| crystal | symmetry | case | method | remark | result |
|---|---|---|---|---|---|
| Al2 Ti1 | Cmmm | C–vacancy complex (C_i–V_Al), V_Al(4j), a shorter than b | r2SCAN + defect scattering theory | not checked against measurements | Tr(Δρ0)/(3c) (c → 0) 32.1 μΩ cm per at.%; dilute-limit defect resistivity per at.% for current along a 25.0 μΩ cm per at.%; specific residual resistivity along the b axis (dilute limit) 31.8 μΩ cm per at.%; c-axis residual resistivity per atomic percent in the dilute limit 39.3 μΩ cm per at.% |
| Al8 Mo3 | C2/m | O–vacancy complex (O_i–V_Mo), empty 2a Mo site, setting with β = 101° | RPBE + defect scattering theory | not checked against measurements; only the initial slope, as a whole at.% may add far less | Tr(Δρ0)/(3c) (c → 0) 323 μΩ cm per at.% |